At the r2SCAN shifted to the HSE06 gap level, Rb3ScCr2S6 (C2/m) shows an index of refraction at 589 nm for light polarized perpendicular to the ab-plane of 2.38, an index of refraction for b-polarized light (589 nm) of 2.65 and a na(589 nm) of 2.65.
According to r2SCAN shifted to the HSE06 gap + SOC, Ca2BiO2(AsO4) (Cmc21) has a na(589 nm) of 1.95, an index of refraction for b-polarized light (589 nm) of 1.89 and a c-axis refractive index at 589 nm of 2.01.
At the r2SCAN shifted to the HSE06 gap level, Pb4TiO6 (Cc) shows an index of refraction for b-polarized light (589 nm) of 2.29, a n (λ = 589 nm, E at 30° to c) of 2.38 and a RI at 589 nm (vibration direction 46° from a) of 2.42.
According to r2SCAN shifted to the HSE06 gap, Mg3AlSb3 (Pnma) has a na(589 nm) of 5.16, an index of refraction for b-polarized light (589 nm) of 4.70 and a c-axis refractive index at 589 nm of 5.06.